Calculated properties

zinc oxide, Li<sub>Zn</sub>–N<sub>O</sub> complex, charge -1, spin 1/2, about C3v symmetry, nucleus: Zn with 1 N at 1.93 Å and 3 O at 1.98 to 2.02 Å, 1.93 Å from the atom with the most spin, mean of 3 alike
functional: PBEsol on HSE06 geometries
remark: the isotropic part lacks core polarization
isotropic ⁶⁷Zn hyperfine coupling a: -23.7 MHz
axial ⁶⁷Zn hyperfine coupling b (A∥ = a + 2b): -3.32 MHz

diamond cubic Si in Fd-3m, Zn on Si's site next to interstitial Co, charge -1, spin 1, about C3v symmetry, nucleus: Zn with 4 Si at 2.30 to 2.43 Å and 1 Co at 2.40 Å, part of the defect, 2.4 Å from the atom with the most spin
functional: hybrid DFT (HSE06)
remark: the isotropic part lacks core polarization
isotropic ⁶⁷Zn hyperfine coupling a: -2.22 MHz
axial ⁶⁷Zn hyperfine coupling b (A∥ = a + 2b): -0.96 MHz

monoclinic gallium oxide, Li<sub>Ga</sub>–Zn<sub>Ga</sub> complex, charge 0, spin 1/2, on the Ga site with 4 O at a mean 1.84 Å and the Ga site with 4 O at a mean 1.84 Å, about C1 symmetry, nucleus: Zn with 4 O at 1.87 to 2.13 Å, part of the defect, 3.2 Å from the atom with the most spin
functional: DD-PBE0 on HSE06 geometries
remark: the isotropic part lacks core polarization
isotropic ⁶⁷Zn hyperfine coupling a: -8.17 MHz
axial ⁶⁷Zn hyperfine coupling b (A∥ = a + 2b): -0.46 MHz

sapphire (alumina), C<sub>Al</sub>–Zn<sub>Al</sub> complex, charge +2, spin 1, about C1 symmetry, nucleus: Zn with 5 O at 1.92 to 2.12 Å, part of the defect, 1.96 Å from the atom with the most spin
functional: PBEsol on HSE06 geometries
remark: the isotropic part lacks core polarization
isotropic ⁶⁷Zn hyperfine coupling a: -10.0 MHz
axial ⁶⁷Zn hyperfine coupling b (A∥ = a + 2b): 4.03 MHz

aluminum nitride, Zn<sub>Al</sub>–v<sub>N</sub> complex, charge +1, spin 1/2, about Cs symmetry, nucleus: Zn with 3 N at 1.95 to 1.97 Å, part of the defect, 3.38 Å from the atom with the most spin
functional: PBEsol on HSE06 geometries
remark: the isotropic part lacks core polarization
isotropic ⁶⁷Zn hyperfine coupling a: 5.30 MHz
axial ⁶⁷Zn hyperfine coupling b (A∥ = a + 2b): 5.25 MHz